{"formula": "CsTiS2O8", "sg": "No. 2", "xc": "r2SCAN+U", "⟨q_Bader⟩(Cs) [e]": 0.93, "⟨q_Bader⟩(Ti) [e]": 2.19, "⟨q_Bader⟩(S) [e]": 4.11, "⟨q_Bader⟩(O) [e]": -1.42}
{"formula": "Ga3PtNi12", "sg": "No. 123", "xc": "DFT-r2SCAN", "⟨q_Bader⟩(Ni) [e]": -0.06, "⟨q_Bader⟩(Pt) [e]": -0.65, "⟨q_Bader⟩(Ga) [e]": 0.44}
{"formula": "LaPd3As2", "sg": "C2/m", "xc": "DFT-r2SCAN", "⟨q_Bader⟩(La) [e]": 1.65, "⟨q_Bader⟩(Pd) [e]": -0.28, "⟨q_Bader⟩(As) [e]": -0.40}
{"formula": "ZnZr2N", "sg": "No. 63", "xc": "DFT-r2SCAN", "⟨q_Bader⟩(Zr) [e]": 1.47, "⟨q_Bader⟩(Zn) [e]": -0.96, "⟨q_Bader⟩(N) [e]": -1.97}
{"formula": "Y4BaTe6", "sg": "No. 63", "xc": "r2SCAN+rVV10", "⟨q_Bader⟩(Ba) [e]": 1.40, "⟨q_Bader⟩(Y) [e]": 1.74, "⟨q_Bader⟩(Te) [e]": -1.40}
{"formula": "ScTeSe", "sg": "No. 63", "xc": "r2SCAN+rVV10", "⟨q_Bader⟩(Sc) [e]": 1.74, "⟨q_Bader⟩(Te) [e]": -0.49, "⟨q_Bader⟩(Se) [e]": -1.25}
{"formula": "CoSb3 skutterudite", "xc": "DFT-r2SCAN", "⟨q_Bader⟩(Co) [e]": -0.24, "⟨q_Bader⟩(Sb) [e]": 0.08}
{"formula": "Ba7H12Cl2", "sg": "No. 174", "xc": "DFT-r2SCAN", "⟨q_Bader⟩(Ba) [e]": 1.46, "⟨q_Bader⟩(H) [e]": -0.71, "⟨q_Bader⟩(Cl) [e]": -0.83}
{"formula": "C14H10S5", "sg": "P-1", "xc": "r2SCAN+rVV10", "⟨q_Bader⟩(C) [e]": -0.11, "⟨q_Bader⟩(H) [e]": 0.05, "⟨q_Bader⟩(S) [e]": 0.20}
{"formula": "PaPbNa2Cl8", "sg": "No. 10", "xc": "r2SCAN+rVV10", "⟨q_Bader⟩(Na) [e]": 0.89, "⟨q_Bader⟩(Pb) [e]": 1.36, "⟨q_Bader⟩(Pa) [e]": 2.51, "⟨q_Bader⟩(Cl) [e]": -0.70}
{"formula": "Zn3AgCa2Ge4", "sg": "No. 115", "xc": "DFT-r2SCAN", "⟨q_Bader⟩(Ca) [e]": 1.42, "⟨q_Bader⟩(Ag) [e]": -0.34, "⟨q_Bader⟩(Zn) [e]": 0.04, "⟨q_Bader⟩(Ge) [e]": -0.65}
{"formula": "FeLa4Sb2S10", "sg": "No. 57", "xc": "DFT-r2SCAN", "⟨q_Bader⟩(La) [e]": 1.94, "⟨q_Bader⟩(Fe) [e]": 1.03, "⟨q_Bader⟩(Sb) [e]": 1.21, "⟨q_Bader⟩(S) [e]": -1.12}
{"formula": "OsAgNaCl6", "sg": "No. 163", "xc": "DFT-r2SCAN", "⟨q_Bader⟩(Na) [e]": 0.88, "⟨q_Bader⟩(Ag) [e]": 0.69, "⟨q_Bader⟩(Os) [e]": 1.50, "⟨q_Bader⟩(Cl) [e]": -0.51}
{"formula": "Sn4SrTe6", "sg": "No. 1", "xc": "r2SCAN+rVV10", "⟨q_Bader⟩(Sr) [e]": 1.47, "⟨q_Bader⟩(Sn) [e]": 0.66, "⟨q_Bader⟩(Te) [e]": -0.69}
{"formula": "RuLi2TeO6", "sg": "No. 34", "xc": "DFT-r2SCAN", "⟨q_Bader⟩(Li) [e]": 0.91, "⟨q_Bader⟩(Ru) [e]": 1.92, "⟨q_Bader⟩(Te) [e]": 3.32, "⟨q_Bader⟩(O) [e]": -1.18}
{"formula": "Sc5ZnGa4", "sg": "P4/mmm", "xc": "DFT-r2SCAN", "⟨q_Bader⟩(Sc) [e]": 1.39, "⟨q_Bader⟩(Zn) [e]": -1.31, "⟨q_Bader⟩(Ga) [e]": -1.40}
{"formula": "MnBeCsSe3", "sg": "No. 63", "xc": "r2SCAN+rVV10", "⟨q_Bader⟩(Cs) [e]": 0.80, "⟨q_Bader⟩(Be) [e]": 1.64, "⟨q_Bader⟩(Mn) [e]": 1.22, "⟨q_Bader⟩(Se) [e]": -1.22}
{"formula": "RhNb", "sg": "No. 38", "xc": "DFT-r2SCAN", "⟨q_Bader⟩(Nb) [e]": 1.09, "⟨q_Bader⟩(Rh) [e]": -1.09}
{"formula": "Tl3GdI6", "sg": "C2", "xc": "r2SCAN+rVV10", "⟨q_Bader⟩(Tl) [e]": 0.59, "⟨q_Bader⟩(Gd) [e]": 1.87, "⟨q_Bader⟩(I) [e]": -0.61}
{"formula": "CsAgHfCl6", "sg": "P-31c", "xc": "r2SCAN+rVV10", "⟨q_Bader⟩(Cs) [e]": 0.90, "⟨q_Bader⟩(Ag) [e]": 0.64, "⟨q_Bader⟩(Hf) [e]": 2.52, "⟨q_Bader⟩(Cl) [e]": -0.68}
{"formula": "KHgTlTe", "sg": "F-43m", "xc": "r2SCAN+rVV10", "⟨q_Bader⟩(K) [e]": 0.78, "⟨q_Bader⟩(Hg) [e]": -0.16, "⟨q_Bader⟩(Tl) [e]": 0.37, "⟨q_Bader⟩(Te) [e]": -0.98}
{"formula": "AmB4O8", "sg": "C2/c", "xc": "DFT-r2SCAN", "⟨q_Bader⟩(Am) [e]": 2.46, "⟨q_Bader⟩(B) [e]": 2.44, "⟨q_Bader⟩(O) [e]": -1.53}
{"formula": "ZrRhIrZn", "sg": "F-43m", "xc": "DFT-r2SCAN", "⟨q_Bader⟩(Zr) [e]": 1.77, "⟨q_Bader⟩(Rh) [e]": -0.78, "⟨q_Bader⟩(Ir) [e]": -1.35, "⟨q_Bader⟩(Zn) [e]": 0.36}
{"formula": "GeS", "sg": "P63mc", "xc": "r2SCAN+rVV10", "⟨q_Bader⟩(Ge) [e]": 0.81, "⟨q_Bader⟩(S) [e]": -0.81}